{"compound": "monoclinic CdSn₃O₄", "space_group": "P2₁/m", "system": "neutral Cd_Sn (site 2 of 3), supercell size: 32 atoms, reference: pure elements", "method": "rVV10", "formation energy [eV]": 1.6}